Q: What does PBEsol give for tetragonal MoTiTe4 (molybdenum titanium telluride) in P4/mmm, #123?
A: The D(E) averaged from about 0.2 eV below to about 0.2 eV above E_F is 1.143 states/eV per atom, the spin polarization near E_F is 2.23 % and the largest atomic spin magnetic moment is 1.235 μB.

Task: estimate the PBE result for cubic Ba2AgSb (barium silver antimonide) in Fm-3m, #225 (biaxially strained by +1% in the (110) plane).
Answer: ΔE vs. the undeformed cell 1.159 meV per atom and mean in-plane normal stress in the tension-positive convention 0.543 GPa

Task: estimate the PBE result for cubic SiGeC4As8 in P-43m, #215.
Answer: D(E) averaged from about 0.4 eV below to about 0.4 eV above E_F 0.815 states/eV per atom

Q: What does r2SCAN+D3(BJ) give for trigonal NbMoS4 (niobium molybdenum sulfide) in P-3m1, #164 (biaxially strained by -1.6% in the (0001) plane) (remark: doubtful: the average over energy may be far from the value at the Fermi level itself, and can even change the other way)?
A: The D(E) averaged from about 0.4 eV below to about 0.4 eV above E_F is 0.337 states/eV per atom.

Task: estimate the r²SCAN result for tiemannite (HgSe) (biaxially strained by +2.4% in the (111) plane).
Answer: lattice parameter a 6.240 Å, crystal density 7.653 g/cm3, mean distance to the closest neighbouring atom 2.692 Å, minimum distance from Hg to its nearest neighbors 2.692 Å, d_max from Hg to its first coordination shell 2.707 Å and lattice strain Δd/d_0 of the (111) planes -2.133 %
Measurements on unstrained HgSe (F-43m) find a density of 8.25 g/cm³ (300 K). Measurements on unstrained HgSe (zinc blende, F-43m) find a = 6.07 Å (300 K).

Q: What does PBE give for hexagonal intermetallic Ru3Ni in P-6m2, #187?
A: The formation energy per atom is 0.06 eV per atom.

Q: What does PET-OMat-S (machine-learned potential) give for hexagonal intermetallic SrAlSn in P-6m2, #187?
A: The formation energy per atom is -0.40 eV per atom.

Q: What does r²SCAN give for a two-dimensional (2D) nanosheet of WS2 (tungsten sulfide) (+0.5% in-plane uniaxial strain perpendicular to the shortest lattice vector)?
A: The ΔE vs. the undeformed cell is 0.301 meV per atom and the uniaxial stress (tension positive) is 0.731 N/m.

Q: What does PBEsol give for monoclinic KFeSe2 (potassium iron selenide) in C2/c, #15?
A: The average volume per atom is 25.6 Å^3/atom.

Q: What does PBEsol give for trigonal Mg2Zn2S3Se in P3m1, #156 (biaxially strained by +1.6% in the (10-10) plane)?
A: The average volume per atom is 21.9 Å^3/atom.

Task: estimate the r2SCAN+rVV10 result for TaWO4 in Cmmm.
Answer: D(E) averaged from about 0.2 eV below to about 0.2 eV above E_F 0.444 states/eV per atom

Q: What does PBEsol give for tetragonal Co2ZrSi2 (cobalt zirconium silicide) in I4/mmm, #139?
A: The average volume per atom is 13.1 Å^3/atom.

Q: What does PBEsol give for ScInN2 in P4/mmm?
A: The lattice parameter a is 3.213 Å, the lattice parameter c is 4.601 Å, the crystal density is 6.564 g/cm3 and the mean distance to the closest neighbouring atom is 2.272 Å.

Q: What does PBE give for a two-dimensional (2D) nanosheet of Bi2Te2S (under an in-plane biaxial strain of +2%)?
A: The E_vac − E_VBM is 5.63 eV.

Task: estimate the PET-MAD-S 1.6+D3(BJ) (machine-learned potential) result for trigonal Ga4TeSeS2 in P3m1, #156.
Answer: min. optical phonon freq. at Γ (imag. as negative) 20.12 cm^-1

Q: What does PET-OMat-S (machine-learned potential) give for rhombohedral TlBGaAl2As5 in R3m, #160?
A: The average volume per atom is 23.1 Å^3/atom.

Q: What does LDA give for trigonal ordered Al0.5Ga0.5P in P3m1, #156?
A: The effective mass of electrons is 0.27 m₀.

Task: estimate the PBE result for orthorhombic intermetallic TiTaNb5Ru7 in Amm2, #38 (uniaxially strained by -2% along [100]).
Answer: d_max from Ru to its first coordination shell 3.150 Å and mean ε_trans 0.618 %

Task: estimate the PET-MAD-S 1.6 (machine-learned potential) result for tetragonal BaAl2HfO6 (barium aluminum hafnium oxide) in P4/mmm, #123 (under 10 GPa).
Answer: min. optical phonon freq. at Γ (imag. as negative) -223.9 cm^-1

Task: estimate the PBE result for diamond (C) (biaxially strained by -0.5% in the (001) plane).
Answer: crystal density 3.528 g/cm3, mean distance to the closest neighbouring atom 1.543 Å, minimum distance from C to its nearest neighbors 1.543 Å, d_max from C to its first coordination shell 1.543 Å and lattice strain Δd/d_0 of the (001) planes 0.120 %
Experiment gives unstrained C (diamond (bort), Fd-3m) a density of 3.5 g/cm³.

Task: estimate the PET-OMat-S (machine-learned potential) result for a two-dimensional (2D) nanosheet of BSb.
Answer: average in-plane Young's modulus Y_2D 78.30 N/m

Task: estimate the LDA result for tetragonal SiIn in I-4m2, #119.
Answer: D(E) averaged from about 0.2 eV below to about 0.2 eV above E_F 0.467 states/eV per atom and mean magnitude of the group velocity on the Fermi surface 10.51 10⁵ m/s

Q: What does GW (G0W0 from PBE) give for trigonal CdZrCSe in P3m1, #156?
A: The calculated band gap E_g is 1.39 eV.

Q: What does PBEsol give for a sheet of WSe2?
A: The E_vac − E_VBM is 5.16 eV.